Computed values

When the Ni_Si defect in 4H-SiC (4H polytype, charge -2, spin 1, on the hexagonal site of Si, about C3v symmetry, nucleus: C with 3 Si at 1.81 Å and 1 Ni at 2.03 Å, 2.03 Å from the atom with the most spin) is calculated with HSE06, the isotropic ¹³C hyperfine coupling constant is -2.58 MHz, the b(¹³C) (where A∥ = a + 2b) is 0.83 MHz, the atomic spin population (Voronoi partitioning) is 0.023 electrons, the s-orbital spin population in the atom's PAW sphere is -0.001 electrons and the PAW-sphere p spin population of the atom is 0.007 electrons.

We ran DD-PBE0 on HSE06 geometries on interstitial C next to interstitial C in C (space group Fd-3m) (charge -1, spin 1/2, about C1 symmetry, nucleus: C with 4 C at 1.55 to 1.56 Å, 4.39 Å from the atom with the most spin) and found that its isotropic ¹³C hyperfine coupling constant is 29.4 MHz, its b(¹³C) (where A∥ = a + 2b) is 1.66 MHz and its atomic spin population (Voronoi partitioning) is 0.016 electrons.